Computed values

Crystal; Space group; Case; Method; Remark; Energy of substitution [eV]
TaW3S6Te2; P3m1; I substituting for Te (9-fold site), 1 in 6; PBE+D3(BJ); -; -0.3
β-Ge3N4; -; C_N defect (site 1 of 2), site fraction 1/16; WC; doubtful: it includes the strain energy of another functional's geometry; 2.9
In3NAsSb; No. 156; Se_As defect, site fraction 1/4; SevenNet-0 (machine-learned potential); -; -0.8
Mg4SnSi3N8; No. 5; Ge_Si defect (site 2 of 2), site fraction 1/6; MACE-MPA-0+D3(BJ) (machine-learned potential); -; 2.2
Si6C5Ge; No. 8; S_C defect (site 3 of 5), site fraction 1/15; PBE; -; 1.2
ordered In0.5Al0.5N; No. 156; Hg_Al defect (site 1 of 3), site fraction 1/9; PBE; -; 5.6
demicheleite-(Br) (BiSBr); -; Sn_Bi defect, site fraction 1/8; SevenNet-0+D3(BJ) (machine-learned potential); -; 0.1
Li2Cu2SeTe; P4mm; Br substituting for Te, 1 in 4; PET-OMAD-S (machine-learned potential); -; 0.0
NaZnSb; No. 129; Ga_Zn defect, site fraction 1/8; PBEsol; -; 0.2
ordered InP0.5Sb0.5; No. 160; Sn_Sb defect, site fraction 1/7; PET-MAD-S 1.6 (machine-learned potential); -; 0.9
Li4MgHg2Ge; R3m; Al substituting for Hg (8-fold site), 1 in 8; SevenNet-l3i5 (machine-learned potential); -; 0.3
ordered Cd0.5Zn0.5Te; No. 1; Sb_Zn defect (site 2 of 2), site fraction 1/8; r²SCAN; -; 2.5
ordered Ba0.75Sr0.25Si2; No. 155; Zn_Si defect (site 2 of 2), site fraction 1/16; PBE; doubtful: it includes the strain energy of another functional's geometry; 0.1
ordered Ga0.5Al0.5N; No. 26; Ge_Al defect, site fraction 1/8; PBE; -; 4.3
ZrSn3S8; No. 166; P_S defect (next to 3 Sn), site fraction 1/16; PBE; doubtful: it includes the strain energy of another functional's geometry; 1.8
Mg4InSb; No. 166; Ga_Sb defect, site fraction 1/4; LDA; -; 0.4
4H-SiC; No. 186; B_Si defect (site 2 of 2), site fraction 1/16; revTPSS; doubtful: it includes the strain energy of another functional's geometry; 2.5
CdMgSSe; No. 25; As_S defect, site fraction 1/8; PBEsol; -; 2.8
Cd2MnS3; No. 156; Se_S defect (next to 3 Cd and 1 Mn), site fraction 1/12; r²SCAN; "not the ground state; doubtful: it includes the strain energy of another functional's geometry"; 0.3
AuCu2AsS4; No. 111; Zn_Au defect, site fraction 1/4; MACE-MPA-0 (machine-learned potential); -; -1.7
ε-Ag3Sn; Pmmn; Zn substituting for Ag (site 2 of 2), 1 in 24; WC; doubtful: it includes the strain energy of another functional's geometry; 0.1
Lu4P2S3; No. 187; Si_P defect (site 2 of 2), site fraction 1/6; PET-OMat-S (machine-learned potential); -; 1.6
YNbO4; No. 13; Lu_Y defect, site fraction 1/4; PET-OMat-S (machine-learned potential); -; 0.0
TiSn2S3Se3; No. 156; Sb_Sn defect (site 2 of 2), site fraction 1/8; r2SCAN+D3(BJ); doubtful: it includes the strain energy of another functional's geometry; 1.1